amorphous SiO2 with 4.1×10¹⁴ OH/cm², reaction O-H* + AlMe3 → O-AlMe2* + CH4 (AlMe3 = trimethylaluminium) at a full inhibitor layer of bis(dimethylamino)dimethylsilane (bound by SiMe2(NMe2)2 + H* → SiC4H12N* + C2H7N; 2.1 per nm²), less one molecule per cell,, 1.45 nm² periodic slab model by r2SCAN+rVV10 (remark: one patch of a glass that a learned potential made; the reference layer relaxed to a lower form; the slab has a lower form) -> reacting H-C distance at the transition state 1.57 Å, reacting Al-O distance at the transition state 1.95 Å, reacting O-H distance at the transition state 1.13 Å, reacting Al-C distance at the transition state 2.09 Å